Simulation summary

| Compound | Space group | System | Functional | Remark | Result |
|---|---|---|---|---|---|
| AlGa2In3N3As3 | Cm, No. 8 | - | PET-OMAD-S (machine-learned potential) | - | polycrystalline longitudinal elastic wave velocity vl 4.836 km/s; polycrystalline transverse sound velocity 2.472 km/s; θD from elastic constants 311.0 K |
| CuCoLa2O6 | R-3, No. 148 | (11-20) slab, 10.9-Å-thick slab | r2SCAN | doubtful | avg. NN distance rNN 1.971 Å; geometric slab thickness excluding atomic radii 10.29 Å; separation of the closest pair of atoms 1.727 Å |
| Ti4Pb3SrO12 | Amm2, No. 38 | neutral vacant Pb site (site 1 of 3), pure-element reservoirs, 40-atom supercell | SevenNet-0+D3(BJ) (machine-learned potential) | - | formation energy 3.89 eV |
| YCa6Se8 | Fm-3m, No. 225 | neutral vacant Se site (5-fold site), simulation box of 30 atoms | rev-vdW-DF2 | - | DOS within ~0.4 eV of EF 0.002 states/eV per atom |